Calculations on the reaction Rh(C2H4)2(acac)* + O* → Rh(C2H4)2* + CH3C(O)2CHC(CH3)O* on Rh(111) precovered with 7.6 O per nm² (1.57 nm² cell, acac: acetylacetonate) with harmonic transition-state theory on RPBE//rev-vdW-DF2 (remark: the layer has a lower arrangement that the search missed; the barrier may be too high, as the path starts above the reactants' lowest state; the layer rearranges into a higher form than its reference, and a lower one may exist; the search may have missed a lower arrangement of the layer; the barrier may be too low, as DFT didn't follow the whole path; DFT didn't follow the whole path; may be too fast, as any rise to the separated fragments isn't counted) yield a log10 of the forward rate constant in site⁻¹ s⁻¹ at 200 °C and unit coverages of -18.0, a log10 of the forward rate constant in site⁻¹ s⁻¹ at 300 °C and unit coverages of -12.8 and a log10 of the forward rate constant in site⁻¹ s⁻¹ at 400 °C and unit coverages of -9.1. With harmonic transition-state theory on r2SCAN+rVV10//rev-vdW-DF2, we obtain for the reaction MoO2Br2* → MoOBr2* + O* on Mo(110) precovered with 10.7 Si per nm² (1.12 nm² cell) (remark: the same calculation in rev-vdW-DF2 missed its lab check on clean surfaces' barriers; an adsorbed state may be short-lived; may be too fast, as any rise to the separated fragments isn't counted) a log10 k_fwd (s⁻¹) at 200 °C of 3.5, a log10 k_fwd (s⁻¹) at 300 °C of 5.2 and a log10 k_fwd (s⁻¹) at 400 °C of 6.3.